We ran DD-r2SCAN on the As–Mg complex (As_Ga–Mg_Ga) in ZB GaAs (in its lowest form at each charge) and found that its relaxation volume (charge state -1, electron reservoir at the VBM) is 17.9 Å^3, its relaxation volume for q = -1, E_F at the CBM is -0.4 Å^3, its lower bound over defect orientations of the formation energy change per unit tensile biaxial strain in the (001) plane, charge -1, Fermi level at VBM is -98 meV/%, its upper bound over defect orientations of the formation energy change per unit tensile biaxial strain in the (001) plane, charge -1, Fermi level at VBM is -91 meV/%, its strain derivative of the defect formation energy for uniaxial stress along [110] (tensile strain positive), charge state -1, E_F at the VBM, minimum over defect orientations is -69 meV/% and its upper limit over orientations of the formation energy vs. tensile strain slope, uniaxial stress along [110], charge -1, Fermi energy at the valence band edge is -21 meV/%.
When a bilayer of GaSe-type GaInTe2 (Te-Ga-In-Te from the bottom) sliding from AbbA BaaB to AbbA CbbC stacking (sites lettered from the bottom, anions in capitals) is calculated with rev-vdW-DF2 (remark: not checked against measurements; sensitive to the choice of valence shells), the interlayer binding energy (in AbbA CbbC stacking) is 15.97 meV/Å², the barrier to interlayer sliding starting from AbbA CbbC stacking is 26.42 meV per unit cell, the sliding barrier per area (out of AbbA CbbC stacking) is 1.726 meV/Å², the sliding barrier per unit cell out of AbbA BaaB stacking is 18.62 meV per unit cell and the peak interlayer shear stress (out of AbbA CbbC stacking) is 361 MPa.
When the gas-phase abstraction MoH2(EtCp)2 + H → MoH(EtCp)2 + H2 is calculated with ωB97X-D3(BJ), the Hirshfeld stockholder charge on the first product's molybdenum atom is 0.36 e, the d(H–H) of the new bond in the second product is 0.76 angstrom and the Mayer bond index for the second product's new H-H bond is 1.00.
When INT3 of NH3-assisted hydrolysis of the Si-N bond in the Si₃N₄ cluster model Si(NHSiH3)F2-NHSiH3 in aqueous solution (3 further explicit waters, etchant at 1 mol/L, associative path; at this point: adduct) is calculated with B3LYP-D4/C-PCM, the length of the Si–N bond to the leaving group is 2.109 angstrom, the length of the new Si-O bond is 1.607 angstrom and the angle between the newly formed bond and the leaving-group bond is 89 degrees.
We ran transition-state theory on r2SCAN+rVV10 on an isolated vanadium atom adsorbed on the graphene basal plane (remark: this method missed its lab check on barriers; only a scale, as the barrier is under 3 kT) and found that its hop frequency per pathway in the easiest direction at 400 °C is 9.7e+10 s⁻¹.
We ran LDA on r2SCAN+rVV10 geometries on a free-standing θ-Al2O3(010) slab (C2/m) with 10 cation layers (indexed on a 11.8 × 2.9 × 5.6 Å cell, with 6 H2O taken up on each face per 64 Å² cell) (remark: not checked against measurements; sensitive to the arrangement of H) and found that its magnitude of the vacuum potential step across the slab is 0.00 eV.
We ran DD-RSH-CAM on Pt on Al's site in InAlP2 (P-4m2) and found that its nearest-neighbor Pt-P distance (charge state -2) is 2.36 angstrom and its off-centre displacement of the Pt atom at charge -2 is 0.01 angstrom.
We ran HSE on oxygen vacancy (V_O) in amorphous indium yttrium oxide with In:Y = 5:1 (mean over 5 sites with 4 In around the O site) (remark: a learned potential made the glass; probably too shallow; leaves out levels buried in the valence band; some of its traps are shallow in r2SCAN, and may ionise in a larger cell) and found that its filled Kohn-Sham defect level relative to the conduction band minimum, charge 0 is -0.90 eV.
We ran TASK on oxygen-vacancy–sulfur complex near the interface of an amorphous HfO2 film on amorphous InGa3Zn2O8 (0.7 Å into the amorphous InGa3Zn2O8 from interface 1) (remark: one site in one model; includes a wider rearrangement of the stack; an unsure charge correction; the same calculation in HSE06 missed its lab check) and found that its thermodynamic transition level ε(+6/0) relative to the valence band maximum of amorphous InGa3Zn2O8 is 1.68 eV.
When tetragonal (P42/nmc) Hf0.5Zr0.5O2 with Tb on 18.8% of the cation sites and compensating vacancies on 4.69% of the O sites (stress-free, one quasi-random Hf13Zr13Tb6O61 cell) is calculated with r2SCAN+rVV10 (remark: this method missed its lab check; the polar phase is strongly distorted; a more distorted form of the stress-free polar phase is lower; the tetragonal cell is distorted, and is tetragonal only on average; nearer to cubic than to tetragonal), the E − E_Pca2_1 is -79.3 meV per formula unit.
When MgZnO2 (Pmc21) with Zr on 6.25% of the Mg sites (1.3×10²¹ cm⁻³) (ordered alloy, periodic array of neutral dopants, at the undoped r2SCAN lattice, no spin-orbit coupling) is calculated with HSE06 on r2SCAN geometries (remark: not checked against measurements), the band center of the second-lowest Zr d-derived conduction-band level relative to E_VBM is 7.05 eV, the onset of the second-lowest Zr d-derived conduction-band level above the VBM is 6.85 eV, the top of the second-lowest Zr d-derived conduction-band level, measured from the valence band maximum is 7.51 eV, the occupancy of the next-lowest Zr d level in the conduction band is 0.0 % and the localisation on Zr of the next-to-lowest Zr d level in the conduction band is 45 %.
When a Ga atom (with a share of the trapped electrons; neighbours O at 1.84, 1.92 and 1.93 Å; nearest metal In at 2.60 Å; 3.58 Å from the defect) at interstitial H (charge -1; as a hydroxyl; nearest metals Ga at 2.4 Å, Ga at 2.5 Å, Ga at 2.6 Å, Ga at 2.6 Å and In at 2.8 Å) in indium gallium oxide (amorphous, 1 In per 2 Ga) is calculated with r2SCAN ΔSCF (remark: not checked against measurements; a learned potential made the glass; metals trap two of the electrons, and in HSE06 such forms are almost never as stable as charge +1; includes a lasting rearrangement of the glass; without the cell's charged background, about 0.2 eV higher per unit of positive charge), the Ga 2p BE shift vs. mean Ga BE of the defect-free film is -0.63 eV.